DFT results

HSE06 run on HfCo4Ge6 (space group I-42m), (001) surface, 12.8 Å film finished: work function = 5.1 eV
r²SCAN run on Hf3GaC (space group Cmcm, orthorhombic), V_C^{0}, 30-atom host supercell finished: mean outward shift of the defect site's first shell of neighbours = 0.039 Å, largest shift of a host atom = 0.057 Å
HSE06 run on ZrNbAlC (space group P-3m1, trigonal) finished: density of states within about 0.4 eV of the Fermi level = 0.288 states/eV per atom
HSE06 run on Au3Ag2In(100) (space group Pmmn, orthorhombic), 7.2 Å thin film (remark: doubtful: it includes the strain energy of another functional's geometry) finished: surface energy = 0.7 J/m2